Computed values

Task: estimate the HSE06 hybrid DFT result for Pu$_2$N$_2$Te (I4/mmm).
Answer: computed band gap 0.00 eV